Q: What does HSE06 on r²SCAN geometries give for an O atom (bonded to 2 In and 1 Zn at 1.91 to 2.17 Å) in amorphous InGaZnO4 (cooled at 270 K/ps) (defect-free, quenched sample 8) (remark: such values missed their lab check; a learned potential made the glass)?
A: The electric quadrupole coupling constant C_Q of the O-17 nucleus is -3.55 MHz.